DFT results

We ran rev-vdW-DF2//r2SCAN+rVV10 on the reaction C4H10O3P* + H2O → BuPO3H2 + OH* at a full inhibitor layer of butylphosphonic acid (bound by BuPO3H2 + OH* → PC4H10O3* + H2O; 5.4 per nm²) on amorphous Al₂O₃ film surface with an areal OH density of 7.2/nm² (A = 1.11 nm² per cell) (remark: r2SCAN+rVV10 missed its lab check on layers' densities and losses; one patch of a glass that a learned potential made; other bonds change too; the reference surface relaxed to a lower form; the slab has a lower form) and found that its energy of the separated products relative to the separated reactants is 1.26 eV.
We ran r2SCAN+rVV10//rev-vdW-DF2 on CHCN* → CH* + CN* on Mo(110) (remark: not checked against measurements) and found that its ΔE of reaction with adsorbates at infinite separation is -1.07 eV.